K2MoF6 [P-3m1] was studied in r²SCAN, where its reflectance at 589 nm equals 4.913 %, its refractive index at 589 nm equals 1.569 and its extinction coefficient at 589 nm equals 0.001.

Sc4SnGeSe2 [P2/m] was studied in GGA-PBEsol, where its reflectance at 589 nm equals 47.64 %, its refractive index at 589 nm equals 2.905, its extinction coefficient at 589 nm equals 2.635, its refractive index at 193 nm equals 1.417 and its extinction coefficient at 193 nm equals 1.865.

Au₅Sn intermetallic [R32] (+3% shear strain between [0001] and [1-100]) was studied in MS-PBEl, where its reflectance at 589 nm equals 69.06 %, its refractive index at 589 nm equals 1.796, its extinction coefficient at 589 nm equals 3.925, its refractive index at 193 nm equals 1.615 and its extinction coefficient at 193 nm equals 1.733.

TiHf₂Se₃Te₃ [P3m1] was studied in MS-PBEl (remark: doubtful), where its reflectance at 589 nm equals 33.55 % and its extinction coefficient at 589 nm equals 1.385.

InB₄N₃P₂ [R3m] was studied in TM, where its reflectance at 589 nm equals 22.62 %, its refractive index at 589 nm equals 2.794, its extinction coefficient at 589 nm equals 0.221, its refractive index at 193 nm equals 3.185 and its extinction coefficient at 193 nm equals 1.948.

Within GGA-PBEsol, Ti₅Co₄Al intermetallic [P4/mmm] is found to have a reflectance at 589 nm of 53.76 %, a refractive index at 589 nm of 3.969, an extinction coefficient at 589 nm of 3.105, a refractive index at 193 nm of 0.992, an extinction coefficient at 193 nm of 2.401 and a lowest optical phonon at the zone centre (negative if imaginary) of 64.83 cm⁻¹.

Pt₄Cu₂InGa intermetallic [I4/mmm] was studied in AM05, where its reflectance at 589 nm equals 58.25 %, its refractive index at 589 nm equals 2.885, its extinction coefficient at 589 nm equals 3.542, its refractive index at 193 nm equals 1.859 and its extinction coefficient at 193 nm equals 1.981.

Within HSE06, barium strontium oxide (BaSr₃O₈) [Pmm2] (+3.38% shear strain between [001] and [100]) is found to have a reflectance at 589 nm of 6.038 %, a refractive index at 589 nm of 1.652, an extinction coefficient at 589 nm of 0.000, a refractive index at 193 nm of 1.808 and an extinction coefficient at 193 nm of 0.166.

magnesium metasilicate post-perovskite was studied in r²SCAN, where its reflectance at 589 nm equals 7.615 %, its refractive index at 589 nm equals 1.762, its extinction coefficient at 589 nm equals 0.000, its refractive index at 193 nm equals 1.971 and its extinction coefficient at 193 nm equals 0.053. When MgSiO3 (enstatite) is measured, the refractive index is 1.65 (approximate average index).

Within GGA-PBEsol, Ti₅Mn₃ intermetallic [P4/mmm] (on the lattice of Zr5Mn3) (remark: doubtful) is found to have a reflectance at 589 nm of 61.30 %, a refractive index at 589 nm of 4.249, an extinction coefficient at 589 nm of 4.046, a refractive index at 193 nm of 0.860 and an extinction coefficient at 193 nm of 1.956.

Ir2Ni [P-3m1] was studied in GGA-PBEsol, where its reflectance at 589 nm equals 75.89 %, its refractive index at 589 nm equals 2.433, its extinction coefficient at 589 nm equals 5.347, its refractive index at 193 nm equals 1.084 and its extinction coefficient at 193 nm equals 1.765.

NiSeS [P2₁3] was studied in r²SCAN, where its reflectance at 589 nm equals 48.11 %, its refractive index at 589 nm equals 3.730, its extinction coefficient at 589 nm equals 2.526, its refractive index at 193 nm equals 2.189 and its extinction coefficient at 193 nm equals 1.516.

Ni4Cu2InGa [I4/mmm] was studied in GGA-PBEsol, where its reflectance at 589 nm equals 57.12 %, its refractive index at 589 nm equals 2.191, its extinction coefficient at 589 nm equals 3.203, its refractive index at 193 nm equals 1.391 and its extinction coefficient at 193 nm equals 1.966.

Within r²SCAN, hafnium zirconium nitride (Hf₂ZrN₂) [R3m] (at 5 GPa) is found to have a reflectance at 589 nm of 49.48 %, a refractive index at 589 nm of 2.774, an extinction coefficient at 589 nm of 2.779, a refractive index at 193 nm of 2.446 and an extinction coefficient at 193 nm of 1.679.

Zn₃Lu₄Ga intermetallic [P4/mmm] (on the lattice of Mg3Lu4Ga) was studied in r²SCAN, where its reflectance at 589 nm equals 60.53 %, its refractive index at 589 nm equals 2.812, its extinction coefficient at 589 nm equals 3.737, its refractive index at 193 nm equals 1.083 and its extinction coefficient at 193 nm equals 2.021.

SnTiS₂Te₂ [P-3m1] was studied in GGA-PBEsol, where its reflectance at 589 nm equals 45.27 %, its refractive index at 589 nm equals 3.830, its extinction coefficient at 589 nm equals 2.159, its refractive index at 193 nm equals 0.928 and its extinction coefficient at 193 nm equals 2.213.